[PBEsol] Sn₂SSe₃, atomically thin sheet (remark: doubtful): electron affinity (EA) = 5.2 eV
[HSE06@PBE] corundum-type In2O3 (R-3c), (0001) surface, 7.3 Å film: electron affinity (EA) = 4.6 eV [expt.: In2O3 (Ia-3): electron affinity = 4.5 eV]